Calculated properties

With r2SCAN meta-GGA, we obtain for K2MnGeF6 [R-3, no. 148] ((0001)-plane biaxial strain: +1%) a total magnetic moment per atom of 0.50 μB/atom.
With r2SCAN meta-GGA, we obtain for LaMnPtGe2 [I-4m2, no. 119] ((001)-plane biaxial strain: -2%) a total magnetic moment per atom of 0.00 μB/atom.
With r2SCAN meta-GGA, we obtain for Fe3Pd5 [P4/mmm] (-2.4% uniaxial strain along [100], other dimensions held) a total magnetic moment per atom of 1.38 μB/atom.
Calculations on double perovskite La2FeCoO6 [R-3, no. 148] ([0001] axis strained uniaxially by -2.25%) with DFT (PBEsol) yield a total magnetic moment per atom of 0.50 μB/atom.
With MGGAC, we obtain for KGdTe4 [P4/nbm] a total magnetic moment per atom of 1.17 μB/atom.
Calculations on CsK2MnS4 [I-42m, no. 121] with r2SCAN meta-GGA yield a total magnetic moment per atom of 0.25 μB/atom.
With DFT (PBEsol), we obtain for MoZrTi2O8 [P422, no. 89] a total magnetic moment per atom of 0.17 μB/atom.
With DFT-LDA, we obtain for Mn3Ge [P6_3/mmc, no. 194] (under an applied pressure of 4 GPa) a total magnetic moment per atom of 0.90 μB/atom. In experiments on Mn3Ge (D0_22, I4/mmm) at ambient pressure, the saturation moment per atom is 0.23 μB (298 K, composition Mn3.4Ge).
Calculations on Ir3Co4Ru [Cm, no. 8] with r2SCAN meta-GGA yield a total magnetic moment per atom of 1.30 μB/atom.
Calculations on NpOSe [P4/nmm, no. 129] ([100] axis strained uniaxially by +2.4%) with HSE06 hybrid DFT (remark: doubtful: the cells may be in different spin or electronic states, so their differences needn't come from the stated change) yield a total magnetic moment per atom of 1.00 μB/atom.
Calculations on EuCu [P6_3/mmc, no. 194] with optPBE-vdW yield a total magnetic moment per atom of 3.65 μB/atom.
With HSE06 hybrid DFT, we obtain for U2Pt2Sn [P4/mbm, no. 127] a total magnetic moment per atom of 0.88 μB/atom.
With vdW-DF-cx, we obtain for Ti2RuRhCo2Al2 [P-4m2] a total magnetic moment per atom of 0.00 μB/atom.
Calculations on Fe7AlN2 [P4/mmm] with SCAN yield a total magnetic moment per atom of 1.72 μB/atom.
Calculations on MnSnS4 [P2/m, no. 10] (antiferromagnetic order between adjacent (001) planes) with rev-vdW-DF2 yield a total magnetic moment per atom of 0.00 μB/atom.
With WC, we obtain for MnCoF6 [R-3] a total magnetic moment per atom of 0.00 μB/atom.
Calculations on karelianite (V2O3) with DFT (PBEsol) yield a total magnetic moment per atom of 0.44 μB/atom.
Calculations on InRhCo2C [P4/mmm, no. 123] (in the MgRhCo2C lattice) with DFT (PBEsol) yield a total magnetic moment per atom of 0.00 μB/atom.
With LC-ωPBE, we obtain for Li2PbCrO4 [I-42m] a total magnetic moment per atom of 0.25 μB/atom.
Calculations on MnRh2In4 [P4/mmm, no. 123] with BLYP yield a total magnetic moment per atom of 0.00 μB/atom.
With DFT-LDA, we obtain for CoMn [P3m1, no. 156] ((10-10)-plane biaxial strain: -2.4%) a total magnetic moment per atom of 0.22 μB/atom.
With OFR2, we obtain for CeGa [Pm-3m] a total magnetic moment per atom of 0.43 μB/atom.
With DFT (PBEsol), we obtain for HfMnCrO6 [P312, no. 149] a total magnetic moment per atom of 0.56 μB/atom.
With HLE17, we obtain for Fe6Sc2N [P4/mmm, no. 123] a total magnetic moment per atom of 1.31 μB/atom.